First-principles data

Task: estimate the r2SCAN+rVV10 result for an N atom (in C12H33HfN4; bonded to H, 2 C and Hf) of reacted Hf(NEtMe)4 (turned into C12H33HfN4 (with H from the slab, on Ga and O)) on a-InGaZnO$_4$ functionalized with OH at 6.9 groups/nm² (coverage 0.43 per nm²) (remark: one small patch, and a learned potential made the glass; the surface is metastable, as it has a lower form; other products may be lower).
Answer: interatomic distance between bonded N and H atoms 1.02 angstrom, interatomic distance between bonded N and C atoms 1.48 angstrom, interatomic distance between bonded N and Hf atoms 2.41 angstrom and perpendicular height above the outermost heavy atom of the adsorbate-free substrate 1.2 angstrom

Task: estimate the r2SCAN+rVV10 result for a surface N atom (bonded to H and Si, and to Al of the adsorbate; level with the adsorbate-free surface's top heavy atom) beside the adsorbed product of the step N-H* + AlCl3 → N-AlCl2* + HCl on α-cristobalite SiO$_2$(101) surface with 4.9 NH$_2$ groups per nm² (coverage 0.61 per nm²) (remark: one of several forms of this termination; the surface is metastable, as it has a lower form; the product may have lower forms).
Answer: interatomic distance between bonded N and H atoms 1.01 angstrom, interatomic distance between bonded N and Si atoms 1.69 angstrom and d(N–Al_ads) 1.81 angstrom

Task: estimate the r2SCAN+rVV10 result for an N atom (bonded to 2 H, and to Si of the surface) of intact adsorbed NH2 on H-terminated Si(100)-(2×1) (one H per dimer atom) (coverage 0.85 per nm²) (remark: at best metastable, as a reacted form is lower; a bond of the surface opens).
Answer: interatomic distance between bonded N and H atoms 1.01 angstrom, N–Si(surf) bond length 1.73 angstrom and perpendicular height above the outermost heavy atom of the adsorbate-free substrate 1.0 angstrom